First-principles data

crystal & theory & remark & result \\
\hline
cyclo[C(CH(CH$_3$)$_2$)CH$_2$CH$_2$CH(CH$_3$)CH$_2$CH$_2$](ads) on Ru(0001) & rev-vdW-DF2 & some starts fell apart, so it may be short-lived & minimum adsorbate–surface C–Ru distance 2.26 Å; minimum adsorbate–surface H–Ru distance 1.92 Å; maximum C-C bond length within the adsorbate 1.55 Å; r(C–H) within the adsorbate 1.15 Å \\
cyclo[C(CHCH2)CHCHCHCH] adsorbed on Ru/Si-terminated CsCl-type RuSi(110) & rev-vdW-DF2 & - & minimum adsorbate–surface C–Ru distance 2.29 Å; maximum C-C bond length within the adsorbate 1.48 Å \\